The (101) surface of Al2BiAs [I-42d] (ending in half a plane of Al over Bi, from the bulk band edges) was studied in HSE06, where its ionization potential equals 5.34 eV.